Task: estimate the AM05 result for CsKMnH₆ in F4̄3m, no. 216 (remark: doubtful: it includes the strain energy of another functional's geometry).
Answer: formation energy 0.0 eV per atom